First-principles data

r2SCANh run on SrGeH6 (space group R-3m) finished: theoretical band gap E_g = 1.60 eV
r²SCAN run on NbSc₂LiO₆ (space group R3) finished: onset of the high-absorption region (α ≥ 10/μm) = 4.401 eV, reflectivity at 589 nm = 13.98 %, 589 nm refractive index = 2.194, imaginary part of the refractive index at 589 nm = 0.000, 193 nm refractive index = 2.378, imaginary part of the refractive index at 193 nm = 1.089